Computed values

thermal ALD of Ir on Ir(100) from Ir(acac)3, then N2H4 (doses: 10 Pa for 2 s then 100 Pa for 10 s, with 5 s purges, acac: acetylacetonate) was studied in a mean-field microkinetic model on RPBE//rev-vdW-DF2 (worse than guessing on published processes) (remark: this model missed its lab check; the model has no sink for the precursor's carbon, so any that stays limits growth; saturation is unsure, as dense layers rebuild the surface; no growth of Ir; that may be false, as this functional puts deposition too far uphill), where its net GPC (Ir, 100 °C) equals 0.00 atoms/nm², its net GPC (Ir, 200 °C) equals 0.00 atoms/nm², its net GPC (Ir, 300 °C) equals 0.00 atoms/nm² and its net GPC (Ir, 400 °C) equals 0.00 atoms/nm².